DFT results

compound & symmetry & theory & mean atomic volume [Å^3/atom] \\
\hline
Ti2ZnPb & P4/mmm & DFT-r2SCAN & 17.7 \\
CaBi2SnO6 & R3, #146 & HSE12 & 15.0 \\